Within PW91, cesium rubidium cadmium fluoride (CsRbCd₂F₆) [Fm3̄m] (+2% [111] uniaxial strain) is found to have an energy difference ΔE with respect to the unstrained lattice of 1.060 meV atom⁻¹ and a uniaxial stress (tension positive) of 1.014 GPa.